First-principles data

LaGeI in P3̄m1, no. 164, neutral vacancy on the Ge sublattice (V_Ge), 24-atom cell by r2SCAN+D3(BJ) (remark: doubtful) -> density of states within about 0.4 eV of the Fermi level 0.309 states/eV per atom
Ba2Pd3AuIn4 in C222, La substituting for Ba, 1 in 6 by DFT-PBEsol -> density of states within about 0.4 eV of the Fermi level 0.599 states/eV per atom
Ti₂MoAl₅ in P4/mmm, no. 123, neutral vacancy on the Mo sublattice (V_Mo), 32-atom cell by rev-vdW-DF2 -> density of states within about 0.4 eV of the Fermi level 0.662 states/eV per atom
Ti3Mn8Ga in P3m1 by vdW-DF2 -> density of states within about 0.4 eV of the Fermi level 1.286 states/eV per atom
Ge6Si5C in Pm, neutral Si-on-Ge antisite (site 5 of 6), 72-atom cell by DFT-r2SCAN -> density of states within about 0.4 eV of the Fermi level 0.053 states/eV per atom
TiO in P-62m, Gd substituting for Ti (6-fold site), 1 in 18 by DFT-HSE06 -> density of states within about 0.4 eV of the Fermi level 0.092 states/eV per atom, spin polarisation near the Fermi level 1.02 %, net spin moment of the cell 6.928 μB, largest spin moment on one atom 6.922 μB
Nb₅W₄Al in P4/mmm, no. 123, neutral Al on the W site (Al_W) (14-fold site), 40-atom cell by DFT-HSE06 -> density of states within about 0.4 eV of the Fermi level 0.511 states/eV per atom
Ba₃CaNi in R3̄m, no. 166, Fe dopant on a Ni site (Fe_Ni), 1 in 7 by DFT-PBEsol -> density of states within about 0.4 eV of the Fermi level 0.940 states/eV per atom, spin polarisation near the Fermi level -6.02 %, net spin moment of the cell 1.774 μB, largest spin moment on one atom 2.388 μB
SrCo₂Ga₉ in P6/mmm, no. 191 by DFT-r2SCAN (remark: doubtful) -> density of states within about 0.4 eV of the Fermi level 0.198 states/eV per atom
V₂MoFe in P4/mmm, no. 123 by vdW-DF2 -> density of states within about 0.4 eV of the Fermi level 0.935 states/eV per atom
FeCo₆P₄ in P6̄m2, no. 187 by mBEEF (remark: not the ground state) -> density of states within about 0.4 eV of the Fermi level 0.499 states/eV per atom, spin polarisation near the Fermi level -34.02 %, largest spin moment on one atom 2.961 μB
permingeatite (Cu₃SbSe₄) by DFT-HSE06 (remark: doubtful: the average over energy may be far from the value at the Fermi level itself, and can even change the other way) -> density of states within about 0.4 eV of the Fermi level 0.117 states/eV per atom
RhAg₂Zn₃ in P4/mmm, no. 123 by AM05 -> density of states within about 0.4 eV of the Fermi level 0.261 states/eV per atom
Ti₈In₂C₃N₃ in P3̄m1, no. 164, Al dopant on an In site (Al_In), 12.5% Al by DFT-PBEsol -> density of states within about 0.4 eV of the Fermi level 0.336 states/eV per atom
ZrPd2Si2 in I4/mmm, neutral N interstitial, 25-atom cell by AM05 -> density of states within about 0.4 eV of the Fermi level 0.452 states/eV per atom
Pd4In3 in R-3, Pb substituting for In, 1 in 12 by BEEF-vdW -> density of states within about 0.4 eV of the Fermi level 0.352 states/eV per atom
YSi₂ in P6/mmm, no. 191, Ir dopant on a Si site (Ir_Si), 6.25% Ir by DFT (LDA) -> density of states within about 0.4 eV of the Fermi level 0.404 states/eV per atom
VW₄Si₁₀ in Fmmm, no. 69, neutral vacancy on the W sublattice (v_W) (site 2 of 2), 45-atom cell by r2SCAN+rVV10+SOC -> density of states within about 0.4 eV of the Fermi level 0.240 states/eV per atom
TiMnS₄ in P2/m, no. 10 by DFT-r2SCAN -> density of states within about 0.4 eV of the Fermi level 0.168 states/eV per atom, spin polarisation near the Fermi level 35.14 %, largest spin moment on one atom 3.051 μB
Sc₁₈Ni₆PtAu₁₁ in P31m, no. 157 by DFT-PBEsol -> density of states within about 0.4 eV of the Fermi level 0.765 states/eV per atom
ZrIrGa5 in P4/mmm, Ge substituting for Ga (12-fold site), 1 in 20 by DFT-PBEsol -> density of states within about 0.4 eV of the Fermi level 0.390 states/eV per atom
HfTaS₂Se₂ in P2/m, no. 10 by rev-vdW-DF2 -> density of states within about 0.4 eV of the Fermi level 0.376 states/eV per atom
Au₂In in Cmc2₁, no. 36, Cd dopant on an In site (Cd_In), 1 in 12 by EV93 -> density of states within about 0.4 eV of the Fermi level 0.295 states/eV per atom
Sr₂RuGa₆ in P3̄, no. 147, Sn dopant on a Ga site (Sn_Ga), 1 in 18 by vdW-DF2 -> density of states within about 0.4 eV of the Fermi level 0.467 states/eV per atom
Au₅Cu₆Zn in Immm, no. 71, Ga dopant on an Au site (Ga_Au) (site 2 of 3), 1 in 15 by DFT (LDA) -> density of states within about 0.4 eV of the Fermi level 0.280 states/eV per atom
Sc₂Rh₃Sn₂ in R3m, no. 160, Bi dopant on a Sn site (Bi_Sn) (11-fold site), 1 in 8 by WC -> density of states within about 0.4 eV of the Fermi level 0.372 states/eV per atom
BaRhIrSn₂ in P4/nmm, no. 129, Ag dopant on a Rh site (Ag_Rh), 10% Ag by DFT-r2SCAN -> density of states within about 0.4 eV of the Fermi level 0.640 states/eV per atom
Ti2Ni in Fd-3m, As substituting for Ni, 1 in 8 by rev-vdW-DF2 -> density of states within about 0.4 eV of the Fermi level 1.399 states/eV per atom
CuRu4Ni3 in P2/m by r2SCAN+rVV10 -> density of states within about 0.4 eV of the Fermi level 1.230 states/eV per atom
Sc₂C in P3̄m1, no. 164 by r2SCAN+rVV10 -> density of states within about 0.4 eV of the Fermi level 0.726 states/eV per atom
ScTi2VO6 in R3, neutral Ti-on-Sc antisite, 40-atom cell by DFT-r2SCAN (remark: doubtful) -> density of states within about 0.4 eV of the Fermi level 0.312 states/eV per atom, spin polarisation near the Fermi level -59.52 %, net spin moment of the cell 7 μB, largest spin moment on one atom 2.104 μB
In₂S in R3̄m, no. 166 by DFT-HSE06 -> density of states within about 0.4 eV of the Fermi level 0.278 states/eV per atom